Simulation summary

1. Ti₃Ta₄VC₄ (No. 156): r2SCAN lattice constant a 3.061 Å, lattice constant c 19.49 Å
2. ilmenite-type LiNbO3 (R-3), Ta substituting for Li, 1 in 8: r2SCAN lattice constant a 5.168 Å, lattice constant c 14.44 Å, mean distance from the doped site to its 6 nearest neighbours 2.011 Å, change in volume per atom 1.214 %